First-principles data

DFT (r2SCAN) predicts that a N interstitial defect adjacent to a N interstitial defect in monoclinic hafnium dioxide (space group P21/c) (charge state 0) has a Bader atomic charge at a single O site (distance to defect centre: 2.2 Å) of -1.20 e, a Bader atomic charge at a single O site (distance to defect centre: 2.3 Å) of -1.23 e, a Bader atomic charge at a single O site (distance to defect centre: 2.4 Å) of -1.29 e, a Bader atomic charge at a single Hf site (distance to defect centre: 2.4 Å) of 2.64 e, a Bader atomic charge at a single O site (distance to defect centre: 2.5 Å) of -1.34 e and a Bader atomic charge at a single Hf site (distance to defect centre: 2.5 Å) of 2.64 e.
DFT (r2SCAN) gives the Σ53 (6-41)[11-2] symmetric tilt grain boundary in CsCl-type RhAl (remark: not checked against measurements) a work of separation, W_sep of 2.82 J/m².
RPBE on rescaled r2SCAN geometries predicts that niobium metal (space group Im-3m) (remark: not checked against measurements) has a ballistic conductance per cross-sectional area of the bulk crystal for [111] transport at 300 K of 1.84 ×10¹⁵ S/m².
r2SCAN with semicore states predicts that an O atom (bonded to 4 Ga at 1.89 to 2.10 Å) in amorphous gallium zinc oxide with an atomic Ga:Zn ratio of 5:1 (quenched structure 2, no defects) (remark: such values missed their lab check; a learned potential made the glass) has an oxygen-17 quadrupolar coupling C_Q of 3.06 MHz.
rev-vdW-DF2//r2SCAN+rVV10 predicts that tetrakis(dimethylamido)hafnium adsorbed on a full inhibitor layer of ethanol (bound by EtOH → C2H5O* + ½ H2; 5.7 per nm²) on clean ruthenium (0001) surface (1.57 nm² surface unit cell) (remark: not checked against measurements) has an E_ads of the molecule (negative = bound) of -0.54 eV.
DFT (r2SCAN) predicts that polar Pca2₁ ZrO2 containing Pb on 9.38% of cation sites together with compensating O-site vacancies on 4.69% of O sites (zero pressure, one Zr29Pb3O61 SQS) has an average low-frequency dielectric constant at constant strain of 28.9, a static dielectric tensor component ε11 at fixed strain, with 1 along the long axis a of 24.0, a b-axis static k value at fixed strain of 27.8 and an εcc(0) at fixed strain, c being the polar axis of 35.0.
HISS gives a single N-for-O substitution in amorphous-phase Ga2O3 (O site originally coordinated by three Ga atoms at 1.85, 1.85 and 1.96 Å) (remark: a learned potential made the glass; not checked against measurements, and a related check on crystals missed; one site in one model) a (+1/-1) defect level below the bottom of the conduction band of 1.85 eV and a (+1/-1) defect level above the top of the valence band of 2.88 eV.
HSE06-D3(BJ)//r2SCAN+rVV10 gives the reaction Ge2H6(g) → GeH3* + GeH3* (dissociative adsorption; GeH3 goes to the Si atom and GeH3 to the C atom) at the two atoms of one dimer (bare Si and bare C) on Si(001)-(2×1):H surface, apart from the reacting sites (surface cell area 2.36 nm²) (remark: not checked against measurements) a pre-reaction adsorption energy, negative when bound of -0.60 eV and a reaction energy ΔE, separated reactants → product, at the most favorable site found of -2.59 eV.
HSE06 band edges on the r2SCAN+rVV10 line-up gives a P4mm BaTiO3(001) ferroelectric capacitor with RuO2-terminated SrRuO3(001) top and bottom electrodes in short circuit (13 cation planes with BaO outermost, SrRuO3 (Pm-3m perovskite) strained to the film's in-plane cell, sharp-interface monodomain model) (remark: this method missed its lab check; sensitive to spin) a conduction-band offset from the electrode Fermi level (P away from the interface) of 1.37 eV, an electron barrier height for polarization directed toward the interface of 0.82 eV, a hole barrier Φh at the interface with negative bound polarization charge of 1.94 eV and a φBp at the interface where P points from the film into the electrode of 2.48 eV.
HSE06-D3//r2SCAN+rVV10 gives pyridine adsorbed on bare bixbyite In2O3(111) (adsorbed without dissociation, 0.56/nm²) an adsorbate binding energy Eb (more negative = stronger binding) of -1.39 eV.
r2SCAN+rVV10 predicts that the band of the O-H stretch of weakly hydrogen-bonded OH bonded to Si (5 modes per cell) on α-quartz SiO2(10-10) with 7.6 vicinal silanols per nm² (1.3 nm² cell) has a mean length of the bonds involved in the stretch of 0.971 Å, a k∥ (Cartesian, interatomic, along the bond) of 45.6 eV/Å² and a H···O hydrogen-bond length of 2.20 Å.
PW6B95-D3(BJ)//ωB97X-D3(BJ) gives an intermediate of the gas-phase reaction Al(CH3CH(CH3)O)(CH3)2 + Si(NH2)4 → Al(CH3)2(NH2) + Si(NH2)3(OCH(CH3)2) (singlet, with both the old and the new bonds; second reactant: a molecular model of an amino group; surface modeled: silicon nitride) (remark: not checked against measurements) a 298 K enthalpy referenced to the isolated reactants of -89.5 kJ/mol.
r2SCAN ΔSCF on r2SCAN+rVV10 geometries gives a C atom (bonded to 2 F, and to Ir of the surface) of intact adsorbed CF2 on Ir(111) surface with a 1/4 ML (2×2) oxygen overlayer in fcc hollow sites (coverage 0.98 × 10¹⁴ cm⁻²) (remark: not checked against measurements; at best metastable, as a reacted form is lower) a C 1s binding energy shift relative to C bonded to 2 F in gas-phase CF2, with the work function of the adsorbate-free surface added of -4.81 eV, a C 1s BE shift due to initial-state effects, relative to C with bonds to 2 F in CF2 vapor, with the adsorbate-free surface's WF added of 1.27 eV and a C 1s binding-energy shift due to final-state effects, relative to carbon bonded to 2 fluorine atoms in gaseous CF2, after adding the work function of the surface without adsorbates of -6.08 eV.
ωB97M-V//ωB97X-D3(BJ) predicts that gaseous PH2(iPr) (name: isopropylphosphine) has a vertical ionization energy of 9.34 eV.
rev-vdW-DF2 predicts that the formation of Mo((CH3)3CN)* and (CH3)3CN* from Mo((CH3)3CN)2* on the Mo(321) slab has a dTS(Mo-N), breaking bond of 2.89 Å, an imaginary frequency of the transition state (magnitude, rigid slab) of 168 1/cm, a net atomic Bader charges summed over the adsorbate in the transition state of -1.52 e and a change in forward activation energy on including zero-point energy of -0.02 eV.
r2SCAN+rVV10//rev-vdW-DF2 predicts that solid Cu(C7H10F6NO)2 (C7H10F6NO has SMILES CNC(C)CC([O-])(C(F)(F)F)C(F)(F)F) (crystalline molecular solid, P2/c symmetry, primitive-cell Z = 2) (remark: the same calculation in rev-vdW-DF2 missed its lab check on differences between like compounds; melting and decomposition are ignored) has a log10(p_vap/Pa) at 25 °C of -6.9, a log10(p_vap/Pa) at 100 °C of -2.2, a log10(p_vap/Pa) at 150 °C of 0.0, a log10(p_vap/Pa) at 200 °C of 1.7 and a sublimation point at 1 Torr of 489 K.
r2SCAN+rVV10 gives a C atom (in C8H25MoN4; bonded to 3 H and N; one of 8 alike) of reacted Mo(NMe2)4 (turned into C8H25MoN4 (with H from the slab, on O)) on amorphous Al2O3 with 7.2 OH per nm² (coverage 0.90 per nm²) (remark: one small patch, and a learned potential made the glass; the surface is metastable, as it has a lower form; other products may be lower) a shortest C–H bond of 1.09 Å, a longest C–H bond length of 1.10 Å, a d(C–N) of 1.46 Å and a z − z(top heavy atom of the adsorbate-free surface) of 3.6 Å.
DFT (LDA) predicts that wurtzite-type AlN with dysprosium substituted on 33.3% of the cation sites (zero pressure, one Al32Dy16N48 SQS) (remark: the same calculation in r2SCAN+rVV10 missed its lab check) has a square of the thickness-mode electromechanical coupling factor kt of 14.4 %.
r2SCAN-D4//ωB97X-D3(BJ) gives the gas-phase dissociative electron attachment e⁻ + ZrCl3(OSiMe3) → ZrCl2(OSiMe3) + Cl⁻ (remark: not checked against measurements) a minimum energy thermochemically required for the reaction at 0 K of 1.49 eV.
hybrid DFT (HSE06) gives a Si dangling bond (three O back bonds) near the SiO2/Si(001) interface (model 4) (a-SiO2, 3.3 Å from interface 1, EF at Si VBM, chemical potential from the H2 molecule) (remark: one site in one model; not checked against measurements) a formation energy relative to the H-passivated site (q = 0) of 1.97 eV and a formation energy relative to the H-passivated site (q = -1) of 4.06 eV.
HSE06 on r2SCAN geometries predicts that an H atom (neighbours Zn at 1.66 Å (which has 3 O), Ga at 1.69 Å (3 O); nearest O at 2.58 and 2.79 Å) at an O vacancy holding one H (charge 0; as H on metal; the missing O was bonded to 2 Ga and 1 Zn; nearest metals Ga at 1.7 Å, Ga at 1.8 Å, Zn at 2.0 Å, Ga at 3.5 Å and Zn at 3.6 Å) in amorphous 1:3:2 indium-gallium-zinc oxide (remark: a learned potential made the glass; this form is never the stable one in HSE06) has a s-projected atomic spin population (PAW sphere) of 0.048 electrons.
ωB97M-V//ωB97X-D3(BJ) predicts that the fragmentation pathway [FeBr(CO)2]⁺ → Fe(CO)2 + [Br]⁺ (gas phase) (remark: not checked against measurements; the double hybrid and the other functionals disagree) has a ΔE of dissociation at 0 K of 7.65 eV.
DFT-PBEsol predicts that substitutional Mo in fcc copper (remark: this method missed its lab check) has a formation energy relative to the unstrained crystal at -1.5% hydrostatic volume strain of 88 meV, a formation energy relative to the unstrained crystal at +1.5% hydrostatic volume strain of -82 meV, an E_f(ε) − E_f(0) for biaxial strain ε = -2% in the (111) plane of 142 meV, an E_f(ε) − E_f(0) for biaxial strain ε = +2% in the (111) plane of -144 meV, a strain-induced shift in formation energy, uniaxial stress along [100], ε = -1% of 6 meV and a strain-induced shift in formation energy, uniaxial stress along [100], ε = +1% of -14 meV.
DFT (r2SCAN) predicts that a Ga atom (bonded to 4 O at 1.81 to 1.91 Å) in InGaZnO4 in the amorphous phase (quenched structure 1, no defects) (remark: such values missed their lab check; a learned potential made the glass) has a ⁷¹Ga quadrupole coupling C_Q (eQV_zz/h) of 13.0 MHz and an asymmetry ηQ of the quadrupole coupling tensor of 0.83.